HSEsol predicts that InAlO3 (R32) (using the InGaO3 cell parameters) has a calculated smallest direct gap of 3.588 eV.
DFT (LDA) gives HgZnSe2 (R3m) ((11-20)-plane biaxial strain: +2.4%) a cell volume per atom of 25 Å³/atom.
PBE+U gives Tl3VF8 (Cmcm) a net spin moment of 0.0 μB per atom.
DFT (PBEsol) gives a 2D slab of ZrSSe a mean nearest-neighbour (NN) spacing of 2.580 Å, a thickness excluding van der Waals radii of 3.219 Å, a lattice constant a of 3.686 Å, a cell length b of 6.379 Å and an average distance from the Zr site to its 6 nearest neighbors of 2.613 Å.
SevenNet-0 (machine-learned potential) gives In6GaSb7 (R3m) a cell volume per atom of 36 Å³/atom.
HSE06@PBE gives anti-Ruddlesden–Popper Ca4As2O a calculated VBM–CBM gap of 2.1 eV.
PBE+D3(BJ) predicts that CdIn2GeO6 (P-6m2) has a ΔE_f of -1.4 eV per atom.
MACE-MPA-0 (machine-learned potential) gives antifluorite dimagnesium stannide (Fm-3m) (pressurized to 1 GPa) a lowest q = 0 optical phonon frequency ν_opt (minus sign if imaginary) of 197.1 cm⁻¹.
PET-OMat-S (machine-learned potential) gives orthorhombic MgSiN2 (Pna21) (+2.4% uniaxial strain along [010]) a lowest q = 0 optical phonon frequency ν_opt (minus sign if imaginary) of 215.5 cm⁻¹.
MACE-MPA-0 (machine-learned potential) gives Ta3Nb3C2P4 (P-3m1) a cell volume per atom of 14 Å³/atom.
DFT (LDA) gives Zn2SO4 (P2/c) ((001)-plane biaxial strain: +0.75%) a direction-averaged hole mass m_h (harmonic mean) of 0.628 mₑ, an energy relative to the unstrained structure of 0.426 meV/atom and a mean biaxial stress (tension positive) of 0.629 GPa.
DFT (r2SCAN) gives a 2D slab of Ta2W2MoS10 a ΔE_f of -1.0 eV per atom.
hybrid DFT (HSE06) predicts that Al2PSb (R3m) has a calculated VBM–CBM gap of 1.0 eV.
hybrid DFT (HSE06) predicts that ScInN2 (P4/mmm) has a calculated VBM–CBM gap of 1.7 eV.
DFT (r2SCAN) predicts that Ta2S5 (Cmmm) has an electronic density of states near the Fermi level (within about 0.2 eV) of 0.487 states/eV per atom.
DFT (LDA) gives Ba2ZrTaO6 (P4/mmm) an electronic density of states near the Fermi level (within about 0.2 eV) of 0.216 states/eV per atom.